Calculated properties

near-interface V_Ga for SiO2 on polar-face Al0.25Ga0.75N, 1.2-Å depth in Al0.25Ga0.75N relative to interface 2, (000-1) (N-polar) Al0.25Ga0.75N face adjoining SiO2, bonded to 4 N atoms
functional: DFT (r2SCAN)
remark: one site in one model; shallow levels aren't counted; the defect moves or rebonds away from this site; includes a wider rearrangement of the stack
equilibrium charge state with EF = E_VBM of Al0.25Ga0.75N: 3 e
q (EF at Al0.25Ga0.75N CBM): -3 e

transition state of the gas-phase ligand exchange Hf(N(CH3)2)4 + SiH2I2 → Hf(N(CH3)2)3I + SiH2IN(CH3)2, via the spin-singlet route
functional: ωB97X-D3(BJ)
length of the Hf-N bond being cleaved: 2.28 Å
bond order (Mayer) of the Hf–N bond undergoing cleavage: 0.48
length of the Si-I bond being cleaved: 2.61 Å
bond order (Mayer) of the Si–I bond undergoing cleavage: 0.88
Hf-I distance (forming bond): 4.11 Å
MBO(Hf···I) for the bond being formed: 0.11

an O dangling bond (backed by one Si) near the interface of SiO2 on Si(110), 5.7 Å into the amorphous SiO2 from interface 1, total charge 0, reaction: O-H → bare O + H on a nearby anion
functional: HISS
remark: one path at one site in one model; not checked against measurements
forward activation energy: 2.73 eV
reverse barrier: 0.14 eV
energy of reaction (final minus initial state): 2.59 eV

O vacancy near the interface of SiO2 on Si0.5Ge0.5(001) strained to Si, 5.7 Å into the amorphous SiO2 from interface 1, total charge 0, reaction: Si-Si + a free H atom → Si• + H-Si, or a bridge of H
functional: HISS
remark: one path at one site in one model; not checked against measurements
initial-state energy vs. neutral site plus a gas-phase H atom: 0.02 eV
ETS − E(neutral site) − E(free H atom): 0.07 eV
product-state energy relative to the neutral site and a H atom in vacuum: -2.03 eV

surface-hydroxylated α-Al2O3(0001) with bridge-bonded OH at an areal density of 15.3 nm⁻², band of the symmetric Hf-O stretch of O bonded to C and Hf (mixed with the motion of the slab's own bonds; one mode per cell) at the reacting site after the step O-H* + Hf(OMe)4 → O-Hf(OMe)3* + MeOH, cell area 1.4 nm²
functional: DFT-PBEsol
remark: not checked against measurements; the product may have lower forms; less sure, as it couples to atoms that were held
infrared intensity per cell for polarization perpendicular to the surface: 0.5 km/mol

RP-type layered perovskite Sr4Ti3O10, (001) film clamped to the lattice of LaNiO3, space group Cmce, the ideal Ruddlesden-Popper cell's axes a ≤ b
functional: DFT (LDA)
remark: the same calculation in PBEsol on the r2SCAN+rVV10 structure missed its lab check; the Ruddlesden-Popper cell can't hold tilts that may lower it
a-axis high-frequency permittivity ε∞: 5.83
optical dielectric constant along the b axis: 5.83
optical dielectric constant along the c axis: 5.47

H2O* → OH* + H* on Cp-precovered Ru(0001) (1.9 Cp/nm²), surface cell area 1.59 nm²
functional: rev-vdW-DF2
remark: not checked against measurements
energy of reaction with all species adsorbed separately: -0.54 eV

bromine adatom on a free-standing trigonal-prismatic (2H) MoTe2 monolayer
functional: r2SCAN+rVV10
remark: not checked against measurements
binding energy of the free neutral atom to the sheet (positive if bound): 1.17 eV

the gas-phase ligand exchange Pt(CH3)2(cod) + BCl3 → Pt(CH3)(cod)Cl + BCl2CH3, cod: 1,5-cyclooctadiene
functional: ωB97M-V//ωB97X-D3(BJ)
remark: not checked against measurements; a far lower saddle may exist
ΔH‡ (298 K, singlet path, vs. separated reactants): 13.6 kJ mol⁻¹

hydroxylated monoclinic HfO2(-111) surface (2.3 terminal OH/nm², 2.3 bridging OH/nm²), surface Hf atom (bonded to 6 O, and to O of the adsorbate; 1.9 Å below the adsorbate-free surface's top heavy atom) beside the adsorbed product of the step O-Ta(NMe2)4* + H2O → O-Ta(NMe2)3(OH)* + HNMe2 (earlier: Ta(NMe2)5 binds at O-H and loses NMe2 as HNMe2), adsorbed at a surface density of 0.76 × 10¹⁴ per cm²
functional: HSE06 ΔSCF on r2SCAN+rVV10 geometries
remark: its lab check passed, but had no case like this; the product may have lower forms; less sure for a transition metal in a compound
Hf 4f7/2 BE shift from the substrate signal: 0.00 eV

amorphous Ga-Zn oxide (Ga:Zn = 2:1), Ga atom (bonded to 4 O; 3.66 Å from the defect) at an O vacancy holding one H (charge -1; as H on metal; the missing O was bonded to 2 Ga and 1 Zn; nearest metals Ga at 1.8 Å, Ga at 1.9 Å, Ga at 3.1 Å, Ga at 3.1 Å and Zn at 3.3 Å)
functional: DFT (r2SCAN)
remark: not checked against measurements; a learned potential made the glass; metals trap two of the electrons; without the cell's charged background, about 0.2 eV higher per unit of positive charge; with the core hole its sign may differ
initial-state Ga 1s core-level shift (CLS) from the mean Ga binding energy in the defect-free film: 0.14 eV
defect-induced initial-state shift in the Ga 1s binding energy of the same atom: 0.20 eV

non-crystalline In-Zn oxide of metal composition In:Zn = 1:2, O atom (neighbours Zn at 1.95 Å (which has 4 O), Zn at 2.03 Å (4 O), Zn at 2.06 Å (4 O), In at 2.18 Å (6 O)), quenched structure 6, no defects, broadening of 1 eV, energy axis shifted so the ZnO peak matches experiment
functional: r2SCAN with half a core hole
remark: such values missed their lab check; a learned potential made the glass
O K-edge XANES onset energy at σ = 0.25 Mb: 531.87 eV
centroid energy of the O K-edge absorption spectrum between 528 and 548 eV: 538.44 eV
energy of the 1st of 2 peaks in the oxygen K-edge X-ray absorption spectrum: 534.9 eV
O K-edge NEXAFS peak energy (2nd peak out of 2): 537.1 eV

HfZrO4 [Pc], Ti on Hf's site next to interstitial H, polar orthorhombic phase, Hf and Zr in alternate (001) planes, charge -3, spin 1, about C1 symmetry, nucleus: O with 2 Zr at 2.05 to 2.33 Å, 1 H at 2.15 Å, 1 Hf at 2.17 Å and 1 Ti at 2.26 Å, 2.26 Å from the atom with the most spin
functional: DD-PBE0 on HSE06 geometries
¹⁷O A_iso: 1.78 MHz
anisotropic part b of the ¹⁷O hyperfine interaction (A∥ = a_iso + 2b): -0.46 MHz
CQ(¹⁷O): 0.66 MHz
spin-up minus spin-down electron count in the atom's Voronoi cell: 0.027 electrons

α-cristobalite SiO2(101) with 4.9 F per nm², surface F atom (bonded to Si, and to Hf of the adsorbate; level with the adsorbate-free surface's top heavy atom) beside intact adsorbed Hf(NEtMe)4, coverage 0.61 per nm²
functional: PBEsol ΔSCF on r2SCAN+rVV10 geometries
remark: its lab check passed, but had no case like this
F 1s BE (vs. E_vac of the adsorbate-free surface, one-point calibration to experiment): 691.63 eV

the first transition state in the aqueous cleavage of the In-As bond of In(OH)2(H2O)-AsH2 (a cluster model of InAs) by water, no further explicit waters, etchant at 1 mol/L, hydrolysis; at this point: 2 H transfers
functional: ωB97M-V/SMD//B3LYP-D4
In(central)–As(leaving) Wiberg index: 0.73
IAO-derived charge of the indium center: 1.42 e
IAO charge on the leaving As: 0.04 e

short-circuited metal-insulator-metal stack (metal: Mo(110), insulator: wurtzite Al0.67Sc0.33N(0001)), 8 cation planes thick, ordered alloy with zigzag chains of the rarer cation, bcc Mo strained to fit the film, abrupt single-domain model, with 1/3 H added for each outermost cation at its top interface, polarized toward the top interface, planes counted from the interface that the polarization points away from
functional: r2SCAN+rVV10
remark: not checked against measurements
average Bader charge of the cations in cation plane 7: 2.22 e
average Bader charge of the cations in cation plane 8: 2.04 e

ordered In0.5Al0.5P [P-4m2, No. 115], W_i center
functional: DD-RSH-CAM
remark: a lower state may be missing; spin-orbit coupling matters here, and is left out; less sure for a partly filled d or f shell; this method missed its lab check
(2+/+) thermodynamic transition level above the valence band edge: 0.84 eV
(2+/+) thermodynamic transition level below the conduction band edge: 1.54 eV
(+/0) thermodynamic transition level above the valence band edge: 1.37 eV
donor ionization energy (+/0): 1.01 eV

atomic H adsorbed on Si-terminated tetragonal WSi2(112) precovered with 12.1 F per nm², 1.24 nm² cell
functional: rev-vdW-DF2
remark: the surface itself rearranges; the layer has a lower arrangement that the search missed; the search may have missed a lower arrangement of the layer; may include a further rebuilding of the surface
Bader net charge Q_ads: -0.60 e
change in work function due to adsorption: -0.05 eV
highest-frequency harmonic mode of the adsorbate: 1776 cm⁻¹

non-crystalline Ga-Zn oxide of metal composition Ga:Zn = 5:1, O atom (neighbours Ga at 1.82 Å (which has 4 O), Ga at 1.89 Å (5 O), Ga at 1.94 Å (5 O); 3.33 Å from the defect) at interstitial H (charge -1; as H on metal; nearest metals Zn at 1.7 Å, Ga at 1.7 Å, Ga at 2.6 Å, Ga at 2.6 Å and Ga at 3.3 Å)
functional: DFT (r2SCAN)
remark: such values missed their lab check; a learned potential made the glass; usually not the lowest form at this charge
¹⁷O quadrupole coupling constant (C_Q): 4.53 MHz
asymmetry ηQ of the quadrupole coupling tensor: 0.45

Fe3 cluster on Ti(0001), putative global minimum, unreacted with the surface
functional: RPBE
remark: the same calculation in r2SCAN+rVV10 missed its lab check; rests on an intact structure that is metastable against reacting with the surface; the slab's magnetism may be an artefact; its magnetic state differs between methods
energy gain per atom on clustering of isolated adatoms (positive if clustering is favorable): 0.14 eV
single-atom removal energy, referenced to an isolated adatom on the surface: 0.29 eV
formation energy per metal atom (reference: bulk metal): 0.28 eV
energy released per atom on forming the adsorbed cluster from free gas-phase atoms (positive if exothermic): 3.99 eV

Si3N4 on the polar faces of Al0.25Ga0.75N, Al atom (bonded to 1 H at 1.75 Å and 4 N at 1.93 to 2.00 Å; bonded to the added H; 3.2 Å into the Al0.25Ga0.75N from the interface at the metal face (0001) of Al0.25Ga0.75N) at interstitial H (charge -1; 2.6 Å into the Al0.25Ga0.75N from the interface at the metal face (0001) of Al0.25Ga0.75N) in a stack
functional: PBEsol ΔSCF on HSE06 geometries
remark: atoms' shifts narrowly missed their lab check; one small model of the interface; the frozen core made Al's shifts 12% off in test molecules
ΔBE (Al 2p, same atom, with defect minus without): -0.66 eV
initial-state part of the defect-induced Al 2p BE shift (same atom, with vs. without the defect): -0.58 eV
core-hole screening contribution to the Al 2p shift with respect to the same atom in the absence of the defect: -0.08 eV

tetragonal SrTiO3 [I4/mcm], Mg on Ti's site next to interstitial H, charge -1, Cs symmetry, local vibrational mode: the highest of 3, mainly a stretch of O-H
functional: DFT (r2SCAN)
remark: the perfect host has unstable modes in r2SCAN
KE(defect H)/KE(mode): 0.94
fraction of the mode's kinetic energy on one O atom 0.97 Å from the defect H atom: 0.06
polar angle θ of the displacement relative to c (defect H): 79 degrees

additional Cl atom in a-Ru80P20, no ZPVE, mean of per-cell values
functional: DFT (r2SCAN)
remark: not checked against measurements; a most stable site has a host atom moved to another place, and a lower one may have been missed; a site's energy may be too low, if the glass itself settled; for H in metallic glasses such barriers are mostly above the measured ones; a learned potential made the glass
activation energy of the diffusion coefficient: 2.36 eV

CH2CCH2(ads) on NiAl(100) with Al termination
functional: detailed balance with unit sticking on rev-vdW-DF2
remark: this method missed its lab check on binding energies
common logarithm of the desorption rate coefficient k_des in s⁻¹ at 200 °C: -11.8
common logarithm of the desorption rate coefficient k_des in s⁻¹ at 300 °C: -6.7
common logarithm of the desorption rate coefficient k_des in s⁻¹ at 400 °C: -3.1